Calculated properties

Q: What does DFT-r2SCAN give for orthorhombic CuGeO3?
A: The magnetic moment per atom is 0.00 μB/atom.

Task: estimate the DFT-r2SCAN result for Ti4N (Pm-3m).
Answer: magnetic moment per atom 0.00 μB/atom

Task: estimate the DFT-r2SCAN result for Ta2CoRh5 (Pbam).
Answer: magnetic moment per atom 0.00 μB/atom

Task: estimate the r2SCAN+rVV10 result for FrGdTe2 (R-3m).
Answer: magnetic moment per atom 0.00 μB/atom

Task: estimate the r2SCAN+rVV10 result for MnSn2Se3 (Pnma).
Answer: magnetic moment per atom 0.00 μB/atom

Task: estimate the DFT-r2SCAN result for Ta3VMo2 (P4/mmm).
Answer: magnetic moment per atom 0.00 μB/atom

Q: What does r2SCAN+rVV10 give for GdUH2I4 (P-6m2)?
A: The magnetic moment per atom is 0.38 μB/atom.

Q: What does r2SCAN+rVV10 give for NaHfVSe4 (Cm)?
A: The magnetic moment per atom is 0.00 μB/atom.

Q: What does DFT-r2SCAN give for FeCo6Ge3 (P21/m)?
A: The magnetic moment per atom is 1.16 μB/atom.

Task: estimate the DFT-r2SCAN result for HfMn6Ga6 (Imm2).
Answer: magnetic moment per atom 0.00 μB/atom

Q: What does DFT-r2SCAN give for VRhPt2 (Amm2)?
A: The magnetic moment per atom is 0.05 μB/atom.

Q: What does DFT-r2SCAN give for Sc3Zr2 (R-3m)?
A: The magnetic moment per atom is 0.00 μB/atom.

Task: estimate the DFT-r2SCAN result for CaNi4Zn (P-6m2).
Answer: magnetic moment per atom 0.19 μB/atom

Task: estimate the r2SCAN+U result for Bi3FeMo2O12 (C2/c).
Answer: magnetic moment per atom 0.00 μB/atom

Task: estimate the DFT-r2SCAN result for Co4Ge5 (P-4c2).
Answer: magnetic moment per atom 0.00 μB/atom

Q: What does r2SCAN+rVV10 give for NaBaPuCl6 (P-31c)?
A: The magnetic moment per atom is 0.56 μB/atom.

Task: estimate the DFT-r2SCAN result for Ti8V2Co (C2/m).
Answer: magnetic moment per atom 0.00 μB/atom

Q: What does DFT-r2SCAN give for La2MnScS6 (P21/c)?
A: The magnetic moment per atom is 0.00 μB/atom.

Q: What does DFT-r2SCAN give for Ti2Ta (P6/mmm)?
A: The magnetic moment per atom is 0.00 μB/atom.

Q: What does DFT-r2SCAN give for V4CAs2N (P-3m1)?
A: The magnetic moment per atom is 0.00 μB/atom.

Task: estimate the DFT-r2SCAN result for Y3CF3 (R-3).
Answer: magnetic moment per atom 0.04 μB/atom

Task: estimate the DFT-r2SCAN result for Sc12Co6Ge (Im-3).
Answer: magnetic moment per atom 0.03 μB/atom

Task: estimate the DFT-r2SCAN result for Mn3Ir (P4/mmm).
Answer: magnetic moment per atom 0.93 μB/atom

Q: What does DFT-r2SCAN give for Ba2Sr3Si4 (P21/c)?
A: The magnetic moment per atom is 0.20 μB/atom.